Calculated properties

DFT (r2SCAN) gives Ag₂CuIn [Pmm2, No. 25] (remark: doubtful: it relaxed to a cell whose proportions differ from the given one's by over 8%) a compression modulus of 97 GPa.